Calculated properties

| Crystal | Case | Theory | Remark | Result |
|---|---|---|---|---|
| freestanding (101)-oriented HfO2 thin film 8 cation layers thick, cut from the ferroelectric orthorhombic Pca2_1 phase | c as the polar axis, biaxial strain of -3%, OH⁻/H⁺ adsorbed on the positive/negative polar surfaces, 1 each per 34 Å² | r2SCAN+rVV10 | not checked against measurements; rough, as the bare film leaves this phase | E(products) − E(reactants) per pair of charges put on the faces when the bare slab takes up H2O -3.214 eV |
| unsupported (112) nanosheet comprising 8 cationic layers of t-Hf0.5Zr0.5O2 (P42/nmc) | planes indexed in a 3.6 × 3.6 × 5.2 Å lattice, alternating hafnium and zirconium planes, 2 F replacing oxygen at each of 2 site(s) per 37 Å² per face | r2SCAN on r2SCAN+rVV10 geometries | not checked against measurements; rough, as the bare film leaves this phase | total-energy change per oxygen atom of the bare film replaced by 2 F, with uptake of HF and release of H2O (exothermic if negative) -2.532 eV |
| freestanding (010)-oriented ZrO2 thin film 2 cation layers thick, cut from the ferroelectric orthorhombic Pca2_1 phase | polar axis: c, adsorbed H2O: 2 per face, cell area: 27 Å² | r2SCAN+rVV10 | this method missed its lab check; rough, as the bare film leaves this phase | ΔE_ads per H2O vs. the bare slab (exothermic if negative) -1.381 eV |
| wurtzite GaN (0001) slab model (space group P63mc, 3 cation layers, no substrate) | 2×2 supercell, 3 F⁻ adsorbed on the positive surface and as many H⁺ on the negative surface per 35 Å² cell | r2SCAN+rVV10 | not checked against measurements; rough, as the bare film leaves this phase | E(products) − E(reactants) per pair of charges put on the faces when the bare slab takes up HF -2.764 eV |
| wurtzite ZnO (0001) slab model (space group P63mc, 2 cation layers, no substrate) | 2×2 cell, with 1 × (O²⁻ added on the positive face and O²⁻ taken off on the negative face) per 36 Å² cell, faces named by its polarization as cut | r2SCAN+rVV10 | not checked against measurements; the film left that phase as it relaxed, and what it became depends on the search; the phase may yet survive in DFT; rough, as the bare film leaves this phase | energy change ΔE on adding charges to the faces of the bare film, per pair (negative if exothermic) -0.018 eV |